Ir3 Re1 Ru4 [P3m1, trigonal], under biaxial strain of -3% in the (11-20) plane, other dimensions fixed
functional: PBEsol
density of states within about 0.2 eV of the Fermi energy: 0.681 states/eV per atom
E_strain: 77.51 meV atom⁻¹
direction-averaged in-plane stress σ_ip (positive for tension): -32.30 GPa

Ga1 N3 Sc1 Y1 [Imm2, orthorhombic]
functional: PBE
remark: doubtful: it includes the strain energy of another functional's geometry
formation energy per atom: -1.10 eV atom⁻¹